DFT results

BBrO3Sr2 (P321, no. 150)
functional: DD-r2SCANH
calculated energy band gap: 5.6 eV